DFT results

* Ti6Sn2P (titanium tin phosphide) [P-62m, hexagonal]: r²SCAN interband ε_2 at 0.5 eV 59, interband ε_2 at 0.75 eV 48, interband ε_2 at 1 eV 38, interband ε_2 at 1.25 eV 37, interband ε_2 at 1.5 eV 30, interband ε_2 at 2 eV 14
* intermetallic WNi2Ir [I-4m2, tetragonal]: r²SCAN interband ε_2 at 0.5 eV 38, interband ε_2 at 0.75 eV 40, interband ε_2 at 1 eV 38, interband ε_2 at 1.25 eV 36, interband ε_2 at 1.5 eV 34, interband ε_2 at 2 eV 31
* intermetallic Mg2NiCu5 [P4/mmm, tetragonal]: r²SCAN interband ε_2 at 3 eV 7.0, interband ε_2 at 5 eV 5.7
* intermetallic Ni5Zn3 [Cmmm, orthorhombic]: r²SCAN interband ε_2 at 3 eV 8.9, interband ε_2 at 5 eV 8.3
* intermetallic ScHf [P-6m2, hexagonal]: r²SCAN interband ε_2 at 0.5 eV 52, interband ε_2 at 0.75 eV 29, interband ε_2 at 1 eV 21, interband ε_2 at 1.25 eV 20, interband ε_2 at 1.5 eV 20, interband ε_2 at 2 eV 22
* intermetallic YZn2 [Fd-3m, cubic]: r²SCAN interband ε_2 at 0.5 eV 66, interband ε_2 at 0.75 eV 79, interband ε_2 at 1 eV 62, interband ε_2 at 1.25 eV 30, interband ε_2 at 1.5 eV 23, interband ε_2 at 2 eV 13
* Nb3RhIr2 [P4/mmm]: r²SCAN interband ε_2 at 3 eV 25, interband ε_2 at 5 eV 14
* intermetallic NdZn11 [I41/amd, tetragonal]: r²SCAN interband ε_2 at 3 eV 20, interband ε_2 at 5 eV 4.8
* CaCuIn [Pnma]: r²SCAN interband ε_2 at 3 eV 8.0, interband ε_2 at 5 eV 4.3
* intermetallic Sc5Pd2Bi [I4/mcm, tetragonal]: r²SCAN interband ε_2 at 3 eV 12, interband ε_2 at 5 eV 7.8
* YNiGe2 [Cmcm]: r²SCAN interband ε_2 at 3 eV 13, interband ε_2 at 5 eV 11
* LaNiIrGa2 [P4/nmm]: r²SCAN interband ε_2 at 0.5 eV 66, interband ε_2 at 0.75 eV 47, interband ε_2 at 1 eV 33, interband ε_2 at 1.25 eV 23, interband ε_2 at 1.5 eV 23, interband ε_2 at 2 eV 24
* intermetallic Ti4MoCo5 [P4/mmm, tetragonal]: r²SCAN interband ε_2 at 0.5 eV 58, interband ε_2 at 0.75 eV 27, interband ε_2 at 1 eV 18, interband ε_2 at 1.25 eV 18, interband ε_2 at 1.5 eV 18, interband ε_2 at 2 eV 22
* intermetallic Ca3In12Sn [P4/mmm, tetragonal]: r²SCAN interband ε_2 at 3 eV 6.4, interband ε_2 at 5 eV 3.2
* Y2Ti2Si2C [I4/mmm]: r²SCAN interband ε_2 at 3 eV 12, interband ε_2 at 5 eV 8.1
* intermetallic Ag5Au5Ga2 [C2/m, monoclinic]: r²SCAN interband ε_2 at 3 eV 6.1, interband ε_2 at 5 eV 4.2
* HoRh2B2C [I4/mmm, tetragonal]: r²SCAN interband ε_2 at 0.5 eV 21, interband ε_2 at 0.75 eV 24, interband ε_2 at 1 eV 27, interband ε_2 at 1.25 eV 22, interband ε_2 at 1.5 eV 19, interband ε_2 at 2 eV 18
* intermetallic Sc6RhAg5 [Cmmm, orthorhombic]: r²SCAN interband ε_2 at 0.5 eV 60, interband ε_2 at 0.75 eV 21, interband ε_2 at 1 eV 12, interband ε_2 at 1.25 eV 8.6, interband ε_2 at 1.5 eV 8.6, interband ε_2 at 2 eV 6.5
* intermetallic Zn5GaAl2 [Pbam, orthorhombic]: r²SCAN interband ε_2 at 3 eV 9.8, interband ε_2 at 5 eV 1.4
* intermetallic ZrMnFe [Imma, orthorhombic]: r²SCAN interband ε_2 at 3 eV 14, interband ε_2 at 5 eV 10
* Sr2Au4Ge3Sb [P-4m2, tetragonal]: r²SCAN interband ε_2 at 3 eV 12, interband ε_2 at 5 eV 6.9
* Ni12AlB5 (nickel aluminum boride) [Immm, orthorhombic]: r²SCAN interband ε_2 at 0.5 eV 116, interband ε_2 at 0.75 eV 82, interband ε_2 at 1 eV 48, interband ε_2 at 1.25 eV 33, interband ε_2 at 1.5 eV 27, interband ε_2 at 2 eV 21
* τ-Co23B6: r²SCAN interband ε_2 at 0.5 eV 105, interband ε_2 at 0.75 eV 71, interband ε_2 at 1 eV 62, interband ε_2 at 1.25 eV 44, interband ε_2 at 1.5 eV 31, interband ε_2 at 2 eV 23
* NbSn5 [Pmma]: r²SCAN interband ε_2 at 0.5 eV 52, interband ε_2 at 0.75 eV 41, interband ε_2 at 1 eV 46, interband ε_2 at 1.25 eV 47, interband ε_2 at 1.5 eV 50, interband ε_2 at 2 eV 41